DFT results

- Co adatom on free-standing monolayer 2H-MoTe2: HSE06 (remark: the defect holds the carrier little better than the perfect sheet does; the same atoms are lower as another defect; a charge is only barely stable; such values missed their lab check) acceptor ionization energy (0/-) 1.47 eV, acceptor level (0/-) below Ec 0.10 eV, (0/-1) charge transition level relative to the vacuum level -3.75 eV
- beta-Si3N4 [P63/m], B on Si's site next to B on Si's site, in its lowest form at each charge: HSE06 (remark: the pair may not be bound; its two charges lie on unlike sites or axes; not checked against measurements) double acceptor level (-/2-) above Ev 1.91 eV, pressure coefficient of ε(-1/-2) − EV -2 meV/GPa, pressure coefficient of EC − ε(-1/-2) 16 meV/GPa
- diamond cubic Si [Fd-3m], interstitial H: DD-RSH-CAM (remark: this method missed its lab check) transition level (+/-) above Ev 0.76 eV, transition level (+/-) below Ec 0.33 eV
- interstitial In inside the layer of free-standing monolayer InSe: rev-vdW-DF2 (remark: the same atoms are lower as another defect; such values missed their lab check) donor level (+/0) above Ev 1.13 eV, donor ionization energy (+/0) 0.33 eV, (+1/0) charge transition level relative to the vacuum level -5.03 eV, acceptor ionization energy (0/-) 1.54 eV, acceptor level (0/-) below Ec -0.07 eV, (0/-1) charge transition level relative to the vacuum level -4.62 eV
- Au adatom on free-standing monolayer SnO: rev-vdW-DF2 (remark: such values missed their lab check) double donor level (2+/+) above Ev -0.91 eV, double donor level (2+/+) below Ec 3.96 eV, (+2/+1) charge transition level relative to the vacuum level -6.50 eV, donor level (+/0) above Ev 0.84 eV, donor ionization energy (+/0) 2.20 eV, (+1/0) charge transition level relative to the vacuum level -4.74 eV
- baddeleyite-type hafnium dioxide, rhenium-for-hafnium substitution, net magnetization 1 μB (q = -4), 0 μB (q = -5): DD-r²SCAN (remark: an unsure charge correction) transition level (4-/5-) above Ev 5.66 eV, transition level (4-/5-) below Ec 0.92 eV
- interstitial O in amorphous InGaZnO4 of low density (5.53 g/cm³), at a site where it rests at charge 0 as a peroxide ion, with O bonded to Zn at 2.05 Å, Zn at 2.05 Å, Zn at 2.35 Å, and O bonded to Zn at 2.14 Å, In at 2.20 Å, In at 2.26 Å: HSE06 (remark: a learned potential made the glass; not checked against measurements, and a related check on crystals missed; one site in one model) transition level (0/2-) above Ev 1.57 eV
- Br_S in free-standing monolayer 1T-HfS2: HSE06 (remark: a shallow level, mostly set by the cell's size; depends on the cell's size; such values missed their lab check) donor level (+/0) above Ev 1.90 eV, donor ionization energy (+/0) 0.28 eV, (+1/0) charge transition level relative to the vacuum level -5.15 eV
- zinc-blende ZnSe [No. 216], tantalum interstitial defect: r²SCAN with HSE06 band edges (remark: a lower state may be missing; spin-orbit coupling matters here, and is left out; less sure for a partly filled d or f shell; an unsure finite-size correction; the host's gap may be too narrow) triple donor level (3+/2+) above Ev 0.41 eV, triple donor level (3+/2+) below Ec 2.01 eV
- Ta on W's site in free-standing monolayer 2H-WTe2: dielectric-dependent range-separated hybrid r²SCAN (remark: depends on the cell's size; a charge is only barely stable; such values missed their lab check) donor level (+/0) above Ev 0.08 eV, donor ionization energy (+/0) 1.83 eV, (+1/0) charge transition level relative to the vacuum level -5.13 eV
- interstitial Co impurity in hydrogenated silicon nitride dielectric (amorphous SiN:H, [H] = 20 at.%), averaged over the lowest-energy site in each cell: r²SCAN+rVV10 on r²SCAN geometries (remark: not checked against measurements; the glass is a bond-switching model; the guest binds to a flaw of the glass in some cells; charge or spin leaves the guest in some cells; an electronic state is unsure; inside a band) triple donor level (3+/2+) above Ev -0.62 eV
- polar orthorhombic zirconium oxide, ruthenium interstitial defect: DD-RSH-CAM (remark: a lower state may be missing; less sure for a partly filled d or f shell; this method missed its lab check) transition level (0/2-) above Ev 5.31 eV, transition level (0/2-) below Ec 1.16 eV
- O adatom on free-standing monolayer GaTe: dielectric-dependent range-separated hybrid r²SCAN (remark: depends on the cell's size; the defect holds the carrier little better than the perfect sheet does; the same atoms are lower as another defect; such values missed their lab check) donor level (+/0) above Ev 0.08 eV, donor ionization energy (+/0) 2.76 eV, (+1/0) charge transition level relative to the vacuum level -6.01 eV
- molybdenum interstitial in amorphous TiO2, averaged over the lowest-energy site in each cell: PBEsol on r²SCAN geometries (remark: not checked against measurements; a learned potential made the glass; this method may prefer other sites; charge or spin leaves the guest in some cells; an electronic state is unsure) transition level (4+/3+) above Ev 2.12 eV
- wurtzite AlN [P63mc], Sb on Al's site: DD-RSH-CAM (remark: a charge may not be stable) acceptor ionization energy (0/-) 5.38 eV, acceptor level (0/-) below Ec 1.02 eV, double acceptor level (-/2-) above Ev 5.41 eV, double acceptor level (-/2-) below Ec 0.99 eV, transition level (2-/4-) above Ev 6.27 eV, transition level (2-/4-) below Ec 0.12 eV
- Pd on S's site in free-standing monolayer 2H-WS2: dielectric-dependent range-separated hybrid r²SCAN (remark: such values missed their lab check) acceptor ionization energy (0/-) 2.64 eV, acceptor level (0/-) below Ec 0.29 eV, (0/-1) charge transition level relative to the vacuum level -3.79 eV
- CuAu-ordered GaAlAs2 [P-4m2], Sn on Al's site, an ordered alloy: r²SCAN with HSE06 band edges + a hydrogenic model with r²SCAN's band mass (remark: not converged with the cell's size; this method missed its lab check) donor level (+/0) above Ev 1.83 eV, donor ionization energy (+/0) 0.02 eV
- zinc-blende InP [F-43m], interstitial P, in its lowest form at each charge: r²SCAN donor level (+/0) above Ev 0.74 eV, pressure coefficient of ε(+1/0) − EV 4 meV/GPa, pressure coefficient of EC − ε(+1/0) 81 meV/GPa
- wurtzite gallium mononitride, gallium vacancy defect neighboring a scandium-for-gallium substitution, net magnetization 2 μB (q = +1), 3 μB (q = 0): HISS (remark: may be a broken-symmetry spin state; the spin is unsure; the pair isn't bound at some charges; this method missed its lab check) donor level (+/0) above Ev 1.09 eV, donor ionization energy (+/0) 2.96 eV
- h-BN [P63/mmc], W on B's site: DD-RSH-CAM (remark: spin-orbit coupling matters here, and is left out; less sure for a partly filled d or f shell; a charge may not be stable) triple donor level (3+/2+) above Ev 0.12 eV, triple donor level (3+/2+) below Ec 6.61 eV
- Mo-substitutional Pd in freestanding ML 2H-MoS2: dielectric-dependent range-separated hybrid r²SCAN (remark: such values missed their lab check) acceptor ionization energy (0/-) 1.90 eV, acceptor level (0/-) below Ec 0.85 eV, (0/-1) charge transition level relative to the vacuum level -4.76 eV, double acceptor level (-/2-) above Ev 2.91 eV, double acceptor level (-/2-) below Ec -0.15 eV, (-1/-2) charge transition level relative to the vacuum level -3.75 eV
- 3C-SiC [F-43m], Sr on C's site: DD-RSH-CAM (remark: not converged with the cell's size) double donor level (2+/+) above Ev 1.67 eV, double donor level (2+/+) below Ec 0.77 eV
- MgO [Fm-3m], interstitial O, in its lowest form at each charge: r²SCAN (remark: not checked against measurements) donor level (+/0) above Ev 0.09 eV, pressure coefficient of ε(+1/0) − EV 2 meV/GPa, pressure coefficient of EC − ε(+1/0) 59 meV/GPa
- ferroelectric LiTaO3 [R3c], Sb on Li's site: HSE06 (remark: the host's gap is unsure) transition level (4+/2+) above Ev 3.27 eV, transition level (4+/2+) below Ec 2.22 eV
- cubic gallium monoarsenide, platinum-for-gallium substitution: G0W0@r²SCAN + r²SCAN relaxation energies (remark: spin-orbit coupling matters here, and is left out; less sure for a partly filled d or f shell; a charge may not be stable; not converged with the cell's size; not checked against measurements) double acceptor level (-/2-) above Ev 1.28 eV
- cubic indium sesquioxide, fluorine interstitial defect, energetically preferred configuration in each charge state: r²SCAN (remark: not checked against measurements) acceptor ionization energy (0/-) 0.30 eV, pressure coefficient of ε(0/-1) − EV -8 meV/GPa, pressure coefficient of EC − ε(0/-1) 42 meV/GPa
- zinc-blende GeSi [F-43m], Li on Si's site: HSE06 (remark: may be too deep; a charge may not be stable) triple acceptor level (2-/3-) above Ev 1.02 eV, triple acceptor level (2-/3-) below Ec 0.08 eV
- Se-substitutional Au in freestanding ML 2H-MoSe2: rev-vdW-DF2 (remark: such values missed their lab check) donor level (+/0) above Ev 0.52 eV, donor ionization energy (+/0) 0.98 eV, (+1/0) charge transition level relative to the vacuum level -5.02 eV, acceptor ionization energy (0/-) 1.37 eV, acceptor level (0/-) below Ec 0.12 eV, (0/-1) charge transition level relative to the vacuum level -4.17 eV
- wurtzite beryllium monoxide [No. 186], silicon-for-beryllium substitution: G0W0@r²SCAN + r²SCAN relaxation energies (remark: an unsure finite-size correction; the host's gap may be too narrow; not converged with the cell's size; not checked against measurements) transition level (2+/0) above Ev 7.37 eV
- O_i defect in amorphous In-Ga oxide, cation ratio In:Ga = 1:1, at a site where it rests at charge 0 as a peroxide ion, with O bonded to In at 2.24 Å, In at 2.39 Å, In at 2.63 Å, and O bonded to In at 2.13 Å, In at 2.17 Å, Ga at 2.34 Å: r²SCAN (remark: a learned potential made the glass; not checked against measurements, and a related check on crystals missed; one site in one model) transition level (0/2-) above Ev 0.46 eV
- calcium interstitial in amorphous AlN, averaged over the lowest-energy site in each cell: r²SCAN+rVV10 on r²SCAN geometries (remark: not checked against measurements; a learned potential made the glass; a charge between them is left out, as it didn't stay on the guest) transition level (2+/0) above Ev 1.64 eV
- CaF2 [Fm-3m], P on F's site: DD-RSH-CAM (remark: the host's gap may be too wide) transition level (4+/2+) above Ev 6.86 eV, transition level (4+/2+) below Ec 6.48 eV, double donor level (2+/+) above Ev 7.38 eV, double donor level (2+/+) below Ec 5.96 eV, donor level (+/0) above Ev 8.11 eV, donor ionization energy (+/0) 5.23 eV